DFT results

HSE06 on r²SCAN geometries run on amorphous form of InGaZnO4, Ga atom (bonded to 5 O; 3.89 Å from the defect) at an O vacancy holding one H (charge +1; as H on metal; the missing O was bonded to 2 In and 1 Zn; nearest metals In at 2.1 Å, In at 2.1 Å, Zn at 2.3 Å, Ga at 2.9 Å and Zn at 3.1 Å) (remark: such values missed their lab check; a learned potential made the glass; the structure isn't a minimum in HSE06) finished: quadrupole coupling C_Q of ⁷¹Ga = 14.6 MHz